Computed values

| Formula | Space group | Case | Theory | Result |
|---|---|---|---|---|
| chalcopyrite zinc silicon phosphide | - | - | the relaxation of a second structure type (r2SCAN) | DFT band gap change on transformation to the α-NaFeO₂-type structure -1.55 eV; V(α-NaFeO₂ type)/V(original phase) − 1 -17.8 % |
| KCa(CO3)F | P-6m2 | - | r2SCAN | compression modulus 60 GPa |
| Mg4ZnO5 | I4/m | - | HSE06 | formation energy from the elements -2.52 eV atom⁻¹ |
| Sr2EuAs4 | Fdd2 | - | r2SCAN | ρ 5.32 g/cm^3; energy relative to the most stable decomposition products 8 meV atom⁻¹; crystal binding energy relative to isolated atoms 3.63 eV atom⁻¹; N(E_F) 0.12 per eV per atom |
| orthorhombic CuSbS | Pnma | - | HSE06 | calculated energy band gap 0.58 eV |
| hexagonal SrGaGe | P6₃/mmc | - | r2SCAN | net magnetization 0.00 Bohr magnetons per atom |
| trigonal BiSbTe₂ | P3m1 | - | HSE06 with spin-orbit coupling | calculated energy band gap 0.00 eV |
| YRh2 | Fd-3m | - | r2SCAN | net magnetization 0.00 Bohr magnetons per atom |
| monoclinic CuTe₂ (copper ditelluride) | C2/m | - | r2SCAN+rVV10 | compression modulus 52 GPa |
| spinel magnesium orthogermanate | - | (100) face | r2SCAN | IP 7.69 eV |
| Ti2Al | P63/mmc | - | r2SCAN | formation energy from the elements -0.34 eV atom⁻¹ |
| hexagonal Hf₅CoSn₃ | P6₃/mcm | - | r2SCAN | shear modulus G 70 GPa; E-modulus 177 GPa |